Computed values

germanium disulfide-II (under biaxial strain of -1.5% in the (110) plane, other dimensions fixed) was studied in LDA, where its calculated VBM–CBM gap equals 2.11 eV. In experiments on unstrained GeS2 (amorphous), the optical gap is 3.07 eV (298 K, Tauc gap).
Ni2IrCoSi8 (No. 166) (under uniaxial strain of -2% in the [0001] direction) was studied in PBEsol, where its strain averaged over the two transverse directions equals 0.574 %.
Within PBEsol, a nanosheet of tantalum iridium telluride (biaxial in-plane strain ε = +1%) is found to have an energy difference ΔE with respect to the unstrained lattice of 2.241 meV atom⁻¹ and a mean in-plane stress (σxx + σyy)/2 (negative in compression) of 0.917 N/m.
SrBaNCl (No. 160) was studied in PBEsol, where its heat of formation equals -1.45 eV atom⁻¹.
Within LAK, AlInO3 (No. 161) is found to have a calculated VBM–CBM gap of 3.15 eV.
Within PET-OMat-S (machine-learned potential), HgSnSTe (P4/mmm) is found to have an atomic volume of 27.7 Å3/atom.
Within PBE, HfSnO4 (No. 65) (using the SnGeO4 cell parameters) (remark: without LO-TO splitting) is found to have a top zone-centre optical mode of 904 cm-1.
Ga3YB3 (No. 160) was studied in MACE-MPA-0 (machine-learned potential), where its atomic volume equals 17.0 Å3/atom.
Cr3TiN2 (No. 44) (using the TiMo3N2 cell parameters) was studied in PBEsol (remark: doubtful), where its DOS within ~0.2 eV of EF equals 1.084 states/eV per atom.
CuAg2Mo2 (No. 107) ([100]–[001] shear strain: +2.25%) was studied in PBE, where its ⟨dNN⟩ equals 2.687 Å, its minimum distance from Cu to its nearest neighbors equals 2.672 Å and its maximum distance from Cu to its first-shell neighbors equals 2.807 Å.
lanthanum silver oxysulfide (No. 156) was studied in GW (G0W0 from PBE), where its calculated VBM–CBM gap equals 0.91 eV.
Ta3NbO10 (Cm) was studied in MACE-MPA-0 (machine-learned potential), where its atomic volume equals 14.3 Å3/atom.